With PBEsol, we obtain for Zr2NbWN4 (space group C2/m) a formation energy from the elements of -1.31 eV per atom.

With r²SCAN, we obtain for Cr3 Cu2 Sb1 Se8 (space group #166) (magnetic configuration: parallel) a largest atomic spin magnetic moment of 3.095 μ_B.